laitakarite (Bi4Se3) was studied in r2SCAN+rVV10, where its rms vibrational amplitude of bismuth along a single axis at T = 298 K equals 0.124 Å and its rms vibrational amplitude of selenium along a single axis at T = 298 K equals 0.107 Å.

Electrons in Ag3AsSe4 (space group I-42m) was studied in HSE06+SOC, where its Seebeck coefficient at 600 K and a carrier concentration of 1e+18 cm⁻³ equals -294 μV/K, its Seebeck coefficient at 600 K and a carrier concentration of 1e+19 cm⁻³ equals -134 μV/K and its Seebeck coefficient at 600 K and a carrier concentration of 1e+20 cm⁻³ equals -95 μV/K.

Holes in rhombohedral Rb3(CO3)F (space group R-3c, No. 167) was studied in HSE06+SOC (remark: The holes are so heavy that they may hop rather than move in bands, which the calculation assumes), where its Seebeck coefficient at 300 K and a carrier concentration of 1e+18 cm⁻³ equals 714 μV/K, its Seebeck coefficient at 300 K and a carrier concentration of 1e+19 cm⁻³ equals 516 μV/K, its Seebeck coefficient at 300 K and a carrier concentration of 1e+20 cm⁻³ equals 319 μV/K and its Seebeck coefficient at 300 K and a carrier concentration of 1e+21 cm⁻³ equals 127 μV/K.

orthorhombic CsCuS4 (space group P2_12_12_1, No. 19) was studied in r2SCAN+rVV10 and r2SCAN (remark: signs depend on the cell's orientation), where its d14 equals -5.7 pC/N, its d25 equals -11.8 pC/N and its d36 equals -1.4 pC/N.

orthorhombic BaCaTi2O6 (space group Amm2, No. 38) was studied in r²SCAN, where its averaged Ba self-IFC equals 141 N/m, its averaged Ca self-IFC equals 95 N/m, its averaged Ti self-IFC equals 407 N/m and its averaged O self-IFC equals 185 N/m.

Holes in rhombohedral Ba2NF (space group R-3m, No. 166) was studied in r2SCAN+SOC (remark: The undoped crystal's own electrons and holes change the coefficient by 10 μV/K or more up to 10¹⁹ per cm³ at 900 K, and the second set's often at heavier doping and lower temperature too. Those values, of which some even have their sign reversed, hang on the gap, and on giving electrons and holes the same relaxation time. r2SCAN usually makes a gap too narrow. HSE06 gives these bands a gap of 1.89 eV), where its (S²σ/τ)_max at T = 300 K equals 24 ×10¹⁰ W/(m K² s), its (S²σ/τ)_max at T = 600 K equals 28 ×10¹⁰ W/(m K² s) and its (S²σ/τ)_max at T = 900 K equals 30 ×10¹⁰ W/(m K² s).

rock-salt CdTe (space group Fm-3m) was studied in r2SCAN+rVV10, where its closest Cd–Te contact distance equals 3.02 Å.

Within r2SCAN+U, trigonal SrZnCoF6 (space group P-31c, No. 163) is found to have a formation enthalpy of -3.05 eV per atom.

Within r2SCAN+SOC, tetragonal Pb3Ti2O7 (space group I4/mmm, No. 139) is found to have a relaxation-time-normalized electrical conductivity of the undoped crystal parallel to the a axis at 900 K of 0.00028 ×10¹⁸ per Ω m s and a relaxation-time-normalized electrical conductivity of the undoped crystal parallel to the c axis at 900 K of 1.2e-05 ×10¹⁸ per Ω m s.

Within r2SCAN+rVV10, triclinic ZnGa2Te3S (space group P1, No. 1) (remark: without LO-TO splitting) is found to have an ω_max(Γ) of 317 1/cm.

monoclinic MgFeGe2O6 (space group C2/c, No. 15) (absolute temperature 300 K) was studied in r2SCAN+U, where its lattice contribution to the thermal conductivity parallel to a equals 9.1 W/(m K), its b-axis lattice thermal conductivity equals 8.5 W/(m K) and its lattice thermal conductivity κl in the c direction equals 13 W/(m K).

Conduction-band electrons in tetragonal SrCu4Sn2 (space group I4/mcm, No. 140) was studied in r2SCAN+SOC (remark: The undoped crystal's own electrons and holes change the coefficient by 10 μV/K or more up to 10²¹ per cm³ at 300 K, up to 10²¹ at 600 K and up to 10²¹ at 900 K, and the second set's often at heavier doping and lower temperature too. Those values, of which some even have their sign reversed, hang on the overlap, and on giving electrons and holes the same relaxation time. r2SCAN can close a real gap), where its (S²σ/τ)_max at T = 300 K equals 0.089 ×10¹⁰ W/(m K² s), its (S²σ/τ)_max at T = 600 K equals 0.26 ×10¹⁰ W/(m K² s) and its (S²σ/τ)_max at T = 900 K equals 0.61 ×10¹⁰ W/(m K² s).

trigonal Hf2N2S (space group P-3m1, No. 164) (absolute temperature 300 K) was studied in r²SCAN, where its cutoff frequency for 50% of the phonon heat transport in 100 nm grains equals 114 1/cm and its cutoff frequency for 90% of the phonon heat transport in 100 nm grains equals 242 1/cm.

Within r²SCAN, Ca3BiO3Cl3 (space group Pnma) is found to have a u_rms(O) along a at 298 K of 0.105 Å, a root-mean-square displacement of oxygen atoms along b at 298 K of 0.103 Å, an O c-axis RMS displacement at 298 K of 0.118 Å, a u_rms(Cl) along a at 298 K of 0.136 Å, a root-mean-square displacement of chlorine atoms along b at 298 K of 0.157 Å and a Cl c-axis RMS displacement at 298 K of 0.141 Å.

Within PBEsol+U, tetragonal Mg2VO4 (space group I4_1/amd, No. 141) is found to have a wavenumber of the most intense infrared band of 361 1/cm, a maximum IR mode intensity of 2485 km/mol, a total infrared absorption intensity of 6179 km/mol and a highest polar longitudinal optical phonon frequency of 815 1/cm.

orthorhombic SrGeOS2 (space group P2_12_12_1, No. 19) was studied in r²SCAN, where its u_rms(Sr) along a at 298 K equals 0.121 Å, its root-mean-square displacement of strontium atoms along b at 298 K equals 0.112 Å, its Sr c-axis RMS displacement at 298 K equals 0.135 Å, its u_rms(Ge) along a at 298 K equals 0.095 Å, its root-mean-square displacement of germanium atoms along b at 298 K equals 0.095 Å and its Ge c-axis RMS displacement at 298 K equals 0.099 Å.

Within r²SCAN, hexagonal Ba2(NO3)(OH)3 (space group P-62m, No. 189) (remark: signs depend on the cell's orientation) is found to have an electronic term of the EO tensor element r11 of -0.08 pm/V.

Within r²SCAN, tetragonal Ba2MgGe2O7 (space group P-42_1m, No. 113) (absolute temperature 600 K) is found to have a 50% thermal conductivity accumulation frequency of 40 1/cm and a 90% thermal conductivity accumulation frequency of 302 1/cm.

ZrCoBi (space group F-43m) was studied in r²SCAN, where its closest Co–Bi contact distance equals 2.68 Å and its closest Zr–Co contact distance equals 2.68 Å.

Electrons in MgMoN2 (space group P63/mmc) was studied in PBEsol on HSE06 bands+SOC, where its maximum phonon energy equals 96 meV.

monoclinic Ca2ZrSi4O12 (space group P2_1/m, No. 11) (absolute temperature 300 K) was studied in r²SCAN, where its lattice contribution to the thermal conductivity parallel to a equals 1.9 W/(m K), its b-axis lattice thermal conductivity equals 2.0 W/(m K) and its lattice thermal conductivity κl in the c direction equals 1.9 W/(m K).

Conduction-band electrons in rhombohedral InSnTe (space group R-3m, No. 166) was studied in HSE06+SOC, where its Seebeck coefficient at 300 K and a carrier concentration of 1e+18 cm⁻³ equals -132 μV/K, its Seebeck coefficient at 300 K and a carrier concentration of 1e+19 cm⁻³ equals -47 μV/K and its Seebeck coefficient at 300 K and a carrier concentration of 1e+20 cm⁻³ equals -76 μV/K.

Within r²SCAN, monoclinic Sr2ScIrO6 (space group C2/m, No. 12) is found to have a magnetic moment per atom of 0.20 μB per atom.

Within r2SCAN and r2SCAN+rVV10, orthorhombic Rb2SnAs2 (space group Ibam, No. 72) is found to have an ε_inf of 5.83, an ionic dielectric constant ε_ion of 4.62, a refractive index (RI) of 2.41, a birefringence of 0.572, a sub-bandgap reflectance of 0.172 and an optical polarizability of 26.4 Å³ per formula unit.